| Compound | System | Functional | Remark | Shortest distance from the molecule's W to the surface's N [Å] | Precursor W height above the top non-hydrogen atom of the undisturbed layer [Å] | net charge of the adsorbed molecule by Bader charge analysis [e] |
|---|---|---|---|---|---|---|
| non-crystalline Si3N4 with 4.3 surface NH2 and 4.3 surface NH per square nanometer | WF6 adsorbed on a full inhibitor layer of acetic acid (bound by AcOH + NH2* → C2H3O2* + NH3; 4.3 per nm²), less one molecule per cell,, 1.16 nm² periodic slab model | r2SCAN+rVV10 | one patch of a glass that a learned potential made; the slab has a lower form | 2.24 | -0.9 | -0.32 |